Computed values

Pb4TeSO10 (Cm) by r2SCAN → volume 16.8 Å³/atom
Rh2InP (Pmmn, #59), neutral Rh(In) defect, calculated in a cell of 32 atoms by r2SCAN → mean outward shift of the defect site's first shell of neighbours -0.007 Å, largest shift of a host atom 0.128 Å